compound; system; functional; remark; reaction energy to the adsorbed products, relative to the separated reactants [eV]
a-HfO2 with a surface OH coverage of 6.7 per nm²; "reaction OctSH → C8H17S* + H* (by S-H scission; OctSH = 1-octanethiol), slab cell with a surface area of 2.39 nm²"; r²SCAN+rVV10; "not checked against measurements; one patch of a glass that a learned potential made; the product is barely a minimum"; -1.16